Calculated properties

We ran MACE-MPA-0 (machine-learned potential) on YSc5N6 in Pmmm and found that its lowest optical phonon at the zone centre (negative if imaginary) is 136.9 cm⁻¹.